Computed values

When the (110) surface of HfAuCuIn (F-43m) (9.2 Å film) is calculated with r²SCAN+SOC, the E$_{vac}$ − E$_{F}$ is 4.59 eV.